At the DLPNO-CCSD(T)/CBS//B3LYP-D4 plus ωB97M-V/SMD solvation level, the aqueous cleavage of the Si-N bond of Si(OH)3-NH2 (a cluster model of silicon nitride) by NH2OH (by its O) (microsolvated by 3 extra waters, 1 mol/L etchant, associative route) (remark: this method missed its lab check; ωB97M-V's Si-N barriers are far below those from measured etch rates) shows a largest free energy barrier at 25 °C measured from the reactants or any preceding minimum of 55.6 kJ/mol and a per-bond log10 TST rate (rate in s⁻¹) for 1 M etchant at T = 25 °C of 3.1.
According to ωB97M-V/C-PCM//B3LYP-D4, the aqueous cleavage of the Hf-O bond of Hf(OH)3-OSi(OH)3 (a cluster model of a silicate of Hf) by OH⁻ (3 further explicit waters, etchant at 1 mol/L, hydrolysis) (remark: this method missed its lab check; the metal has fewer neighbors than in many solids, so may react far more easily than its film; the metal may hold too few waters; ωB97M-V's barriers on metals are below measured ones; forms with a further bridge, which can be much lower, were left out) has a largest free energy barrier at 25 °C measured from the reactants or any preceding minimum of 64.1 kJ/mol and a per-bond log10 TST rate (rate in s⁻¹) for 1 M etchant at T = 25 °C of 1.6.